Calculated properties

La2IrAu3Ga4 (P4mm, No. 99) / DFT (r2SCAN) / G: 27 GPa / Young's modulus: 74 GPa
Cs2KRhF6 (Fm-3m, No. 225) / DFT (r2SCAN) / G: 20 GPa / Young's modulus: 50 GPa
KTiVO5 (P21/c) / r²SCAN+rVV10 / G: 28.8 GPa / Young's modulus: 69.6 GPa
Tc2N (P63/mmc, No. 194) / DFT (r2SCAN) / G: 181 GPa / Young's modulus: 466 GPa
Hf2Si2AsTe (P4/nmm, No. 129), no spin / DFT (r2SCAN) / G: 70 GPa / Young's modulus: 171 GPa
ReB2-type WB2 (P63/mmc) / DFT (r2SCAN) / G: 275 GPa / Young's modulus: 643 GPa
Gd3HgN (Pm-3m, No. 221) / DFT (r2SCAN) / G: 58 GPa / Young's modulus: 142 GPa
KPt3B2 (P6/mmm, No. 191) / DFT (r2SCAN) / G: 52 GPa / Young's modulus: 142 GPa
Tm2Ni8Be9 (R-3m, No. 166) / DFT (PBE) / G: 62.2 GPa / Young's modulus: 162 GPa
BaHgO2 (P63/mmc, No. 194) / DFT (r2SCAN) / G: 11 GPa / Young's modulus: 32 GPa
Cs2LiVF6 (I4/mmm, No. 139) / r²SCAN+rVV10 / G: 16 GPa / Young's modulus: 42 GPa
GdZrAs (I4/mmm, No. 139) / DFT (r2SCAN) / G: 47 GPa / Young's modulus: 119 GPa
Sb2O3 (P21) / r²SCAN+rVV10 / G: 13 GPa / Young's modulus: 33 GPa
double perovskite Ba2ScTaO6 (Fm-3m, No. 225) / DFT (r2SCAN) / G: 102.9 GPa / Young's modulus: 255 GPa
L10 iron palladium / DFT (r2SCAN) / G: 73 GPa / Young's modulus: 193 GPa
NaGaH4 (Ama2) / DFT (r2SCAN) / G: 8.5 GPa / Young's modulus: 21 GPa
MgNiRhIn (F-43m, No. 216) / DFT (r2SCAN) / G: 38 GPa / Young's modulus: 105 GPa
Os2VGa (Fm-3m, No. 225) / DFT (r2SCAN) / G: 144 GPa / Young's modulus: 371 GPa
PrMn2SiC (Cmcm, No. 63) / DFT (PBE) / G: 82.3 GPa / Young's modulus: 206 GPa
YRh3C (Pm-3m) / DFT (r2SCAN) / G: 82 GPa / Young's modulus: 218 GPa
V2Mo3Zn8Al7 (I4/mmm, No. 139) / DFT (r2SCAN) / G: 95 GPa / Young's modulus: 232 GPa
KTlU2O6 (Fm-3m, No. 225) / DFT (r2SCAN) / G: 68 GPa / Young's modulus: 176 GPa
WFeSn (F-43m, No. 216) / r²SCAN+rVV10 / G: 87 GPa / Young's modulus: 229 GPa
Tl2SnTe2 (R-3m) / r²SCAN+rVV10 / G: 19 GPa / Young's modulus: 46 GPa
MgIr2 (Fd-3m, No. 227) / DFT (r2SCAN) / G: 77.4 GPa / Young's modulus: 207 GPa
ScNi2Ga (Fm-3m) / DFT (PBE) / G: 49.1 GPa / Young's modulus: 131 GPa
Zn2NI (Pnma, No. 62) / r²SCAN+rVV10 / G: 25 GPa / Young's modulus: 68 GPa
L21 Ni2TiGa / DFT (PBE) / G: 49 GPa / Young's modulus: 133 GPa
NaNi4Sb2 (R-3m, No. 166) / DFT (r2SCAN) / G: 16 GPa / Young's modulus: 45 GPa
K2SiP2 (Ibam, No. 72) / DFT (r2SCAN) / G: 14 GPa / Young's modulus: 36 GPa
CdCrO3(SO4) (P-1, No. 2) / DFT (r2SCAN) / G: 10.1 GPa / Young's modulus: 23 GPa
RhPtBi3Sb (C2/m, No. 12) / DFT (r2SCAN) / G: 14 GPa / Young's modulus: 38 GPa